DFT results

orthorhombic Mo (#70) was studied in LDA (VWN), where its density of states within about 0.2 eV of the Fermi energy equals 0.752 states/eV per atom and its Fermi velocity averaged over the Fermi surface equals 5.082 10⁵ m/s. Within rVV10, Cr4Ru (I4/m) (+2% biaxial strain in the (001) plane) is found to have a density of states within about 0.2 eV of the Fermi energy of 1.220 states/eV per atom. hexagonal Zn3SiAl (#186) was studied in HSE06 (remark: doubtful: the k-mesh, or the interpolation on it, may be too coarse), where its density of states within about 0.2 eV of the Fermi energy equals 0.344 states/eV per atom. trigonal Ga3AlN3As (#156) (+2.4% shear deformation between [1-100] and [11-20]) was studied in LDA, where its density of states within about 0.2 eV of the Fermi energy equals 0.138 states/eV per atom, its strain energy equals 2.139 meV per atom and its shear component of the stress tensor equals 2.064 GPa.